In the lab, SiC (phase not stated) shows a density of 3.2 g/cm³ (fibre). Within DFT (r2SCAN), SiC [No. 115] is found to have a density of 3.153 g/cm³, a mean distance to the nearest neighbour of 1.798 Å, a lattice constant a of 2.916 Å, a lattice constant c of 9.931 Å and a mean distance from the C site to its 4 nearest neighbours of 1.780 Å.

Within DFT (r2SCAN), NbMoGe2 [Imm2] is found to have a density of 8.163 g/cm³, a mean distance to the nearest neighbour of 2.571 Å, a lattice constant a of 3.352 Å, a lattice constant b of 3.512 Å, a lattice constant c of 11.55 Å and a mean distance from the Ge site to its 6 nearest neighbours of 2.601 Å.

Experiment gives NbSi2 (P6222) a density of 5.66 g/cm³ (C40) and a = 4.785, c = 6.576 Å (CrSi2 type (C40), X-ray diffraction). hexagonal NbSi₂ was studied in DFT (r2SCAN), where its density equals 5.668 g/cm³, its mean distance to the nearest neighbour equals 2.576 Å, its lattice constant a equals 4.796 Å, its lattice constant c equals 6.578 Å and its mean distance from the Nb site to its 10 nearest neighbours equals 2.707 Å.

SnGeSb2S5 [R3m] was studied in rVV10, where its density equals 4.375 g/cm³, its mean distance to the nearest neighbour equals 2.694 Å, its lattice constant a equals 3.953 Å, its lattice constant c equals 50.06 Å and its mean distance from the S site to its first shell of neighbours equals 2.816 Å.

BaMg4Sn2Si [P4/mmm] was studied in DFT (r2SCAN), where its density equals 3.946 g/cm³, its mean distance to the nearest neighbour equals 2.961 Å, its lattice constant a equals 4.774 Å, its lattice constant c equals 9.233 Å and its mean distance from the Sn site to its 5 nearest neighbours equals 2.882 Å.

Within DFT (r2SCAN), CuSr₂N₂ [No. 139] is found to have a density of 4.867 g/cm³, a mean distance to the nearest neighbour of 2.113 Å, a lattice constant a of 3.800 Å, a lattice constant c of 12.61 Å and a mean distance from the Sr site to its 5 nearest neighbours of 2.672 Å.

ZnSiBi₂ [No. 122] was studied in DFT (r2SCAN), where its density equals 6.941 g/cm³, its mean distance to the nearest neighbour equals 2.705 Å, its lattice constant a equals 6.283 Å, its lattice constant c equals 12.40 Å and its mean distance from the Si site to its 4 nearest neighbours equals 2.702 Å.

PbMnTi [No. 194] was studied in DFT (r2SCAN) (remark: doubtful), where its density equals 9.089 g/cm³, its mean distance to the nearest neighbour equals 2.796 Å, its lattice constant a equals 4.706 Å, its lattice constant c equals 5.906 Å and its mean distance from the Ti site to its 14 nearest neighbours equals 3.072 Å.

ordered Hf₀.₅Zr₂Ti₀.₅Sn [No. 12] was studied in DFT (r2SCAN), where its density equals 8.006 g/cm³, its mean distance to the nearest neighbour equals 3.113 Å, its lattice constant a equals 8.832 Å, its lattice constant b equals 8.780 Å, its lattice constant c equals 6.255 Å and its β of the conventional cell equals 134.9 °.

Within hybrid DFT (HSE06), NaScSe₂ [No. 160] is found to have a density of 3.667 g/cm³, a mean distance to the nearest neighbour of 2.729 Å, a lattice constant a of 3.938 Å, a lattice constant c of 22.85 Å and a mean distance from the Na site to its 4 nearest neighbours of 2.881 Å.

Within DFT (r2SCAN), Ba3Bi2O5Se [P4/mmm] is found to have a density of 6.962 g/cm³, a mean distance to the nearest neighbour of 2.530 Å, a lattice constant a of 4.547 Å, a lattice constant c of 11.41 Å and a mean distance from the Bi site to its 5 nearest neighbours of 2.245 Å.

NiScLiSi [No. 216] (+2.4% (001) biaxial strain) was studied in hybrid DFT (HSE06), where its density equals 4.267 g/cm³, its mean distance to the nearest neighbour equals 2.598 Å, its shortest distance from Si to its first shell of neighbours equals 2.598 Å, its longest distance from Si to its first shell of neighbours equals 2.598 Å and its strain normal to the (001) plane equals -1.641 %.

RhAgZnH₆ [No. 216] was studied in DFT (r2SCAN), where its density equals 6.314 g/cm³, its mean distance to the nearest neighbour equals 1.802 Å, its lattice constant a equals 6.671 Å and its mean distance from the Zn site to its 12 nearest neighbours equals 2.359 Å.

MgPbSe₂ [No. 160] was studied in r²SCAN+rVV10, where its density equals 5.631 g/cm³, its mean distance to the nearest neighbour equals 2.651 Å, its lattice constant a equals 4.155 Å, its lattice constant c equals 23.04 Å and its mean distance from the Mg site to its 3 nearest neighbours equals 2.576 Å.

Within DFT (r2SCAN), RuYSi [No. 129] is found to have a density of 6.293 g/cm³, a mean distance to the nearest neighbour of 2.603 Å, a lattice constant a of 4.206 Å, a lattice constant c of 6.505 Å and a mean distance from the Ru site to its 4 nearest neighbours of 2.428 Å.

Pd3B2 [R-3c] was studied in DFT (PBEsol), where its density equals 9.707 g/cm³, its mean distance to the nearest neighbour equals 2.113 Å, its lattice constant a equals 5.592 Å, its lattice constant c equals 12.92 Å and its mean distance from the Pd site to its 4 nearest neighbours equals 2.164 Å.

Within DFT (r2SCAN), TiRh2Zn [Fm-3m] is found to have a density of 9.594 g/cm³, a mean distance to the nearest neighbour of 2.618 Å, a lattice constant a of 6.045 Å and a mean distance from the Ti site to its 12 nearest neighbours of 2.753 Å.

Within hybrid DFT (HSE06), Bi₂Ca₃Ba₃SbH₃ [No. 155] is found to have a density of 5.093 g/cm³, a mean distance to the nearest neighbour of 2.734 Å, a lattice constant a of 9.070 Å, a lattice constant c of 14.76 Å, a mean distance from Bi to its 3 nearest neighbours of 3.035 Å and a mean distance from Sb to its 3 nearest neighbours of 2.999 Å.

Within DFT (PBEsol), Al₃CuZn₂ [No. 164] is found to have a density of 5.197 g/cm³, a mean distance to the nearest neighbour of 2.640 Å, a lattice constant a of 4.362 Å, a lattice constant c of 5.337 Å and a mean distance from the Zn site to its 8 nearest neighbours of 2.679 Å.

ordered Zr₁.₅Ti₀.₅VC₃ [No. 156] was studied in DFT (r2SCAN), where its density equals 6.140 g/cm³, its mean distance to the nearest neighbour equals 2.222 Å, its lattice constant a equals 3.174 Å, its lattice constant c equals 15.36 Å and its mean distance from the Zr site to its 6 nearest neighbours equals 2.303 Å.

RuNb₃ [No. 225] was studied in DFT (r2SCAN), where its density equals 9.486 g/cm³, its mean distance to the nearest neighbour equals 2.785 Å, its lattice constant a equals 6.431 Å and its shortest distance from Ru to another atom equals 2.785 Å.

Within DFT (r2SCAN), ordered TaGe₀.₂₅Sn₀.₇₅ [No. 65] is found to have a density of 12.57 g/cm³, a mean distance to the nearest neighbour of 2.812 Å, a lattice constant a of 7.502 Å, a lattice constant b of 8.498 Å, a lattice constant c of 4.778 Å and a mean distance from the Ta site to its 4 nearest neighbours of 2.818 Å.

Within DFT (r2SCAN), ordered Mg₂Ge₀.₅Si₀.₅O₄ [No. 156] is found to have a density of 3.611 g/cm³, a mean distance to the nearest neighbour of 1.802 Å, a lattice constant a of 5.968 Å, a lattice constant c of 4.858 Å and a mean distance from the Ge site to its 4 nearest neighbours of 1.765 Å.

Within DFT (r2SCAN), Na2Al2S3Se [C2] is found to have a density of 2.444 g/cm³, a mean distance to the nearest neighbour of 2.401 Å, a lattice constant a of 11.11 Å, a lattice constant b of 6.318 Å, a lattice constant c of 6.403 Å and a β of the conventional cell of 123.7 °.

Within r²SCAN+rVV10, TlMgI₃ [No. 11] is found to have a density of 5.492 g/cm³, a mean distance to the nearest neighbour of 2.984 Å, a lattice constant a of 8.925 Å, a lattice constant b of 4.335 Å, a lattice constant c of 9.610 Å and a β of the conventional cell of 97.70 °.

Ag₂RhBa [No. 160] was studied in DFT (r2SCAN), where its density equals 7.367 g/cm³, its lattice constant a equals 4.699 Å and its mean distance from the Ag site to its 6 nearest neighbours equals 2.756 Å.

Within DFT (r2SCAN), SrGaAlTe4 [P4/nbm] is found to have a density of 4.901 g/cm³, a mean distance to the nearest neighbour of 2.765 Å, a lattice constant a of 8.354 Å, a lattice constant c of 6.746 Å and a mean distance from the Sr site to its 8 nearest neighbours of 3.523 Å.

Au₃Rh [No. 221] was studied in DFT (r2SCAN), where its density equals 17.37 g/cm³, its mean distance to the nearest neighbour equals 2.862 Å, its lattice constant a equals 4.048 Å, its mean distance from Au to its 12 nearest neighbours equals 2.862 Å and its mean distance from Rh to its 12 nearest neighbours equals 2.862 Å.

ZnCdCaO₃ [No. 11] was studied in DFT (r2SCAN), where its density equals 6.109 g/cm³, its mean distance to the nearest neighbour equals 2.232 Å, its lattice constant a equals 5.558 Å, its lattice constant b equals 3.274 Å, its lattice constant c equals 7.942 Å and its β of the conventional cell equals 90.05 °.

Ba4SSe3 [P4/mmm] was studied in DFT (r2SCAN), where its density equals 4.744 g/cm³, its mean distance to the nearest neighbour equals 3.265 Å, its lattice constant a equals 4.662 Å, its lattice constant c equals 13.18 Å and its mean distance from the Ba site to its 6 nearest neighbours equals 3.296 Å.

Within DFT (r2SCAN), Nb₂SbAu₉ [No. 164] is found to have a density of 15.56 g/cm³, a lattice constant a of 6.162 Å and a mean distance from the Sb site to its 12 nearest neighbours of 2.998 Å.

Within DFT (r2SCAN), Ba2STe [R3m] is found to have a density of 4.718 g/cm³, a mean distance to the nearest neighbour of 3.310 Å, a lattice constant a of 4.659 Å, a lattice constant c of 24.39 Å and a shortest distance from Ba to another atom of 3.241 Å.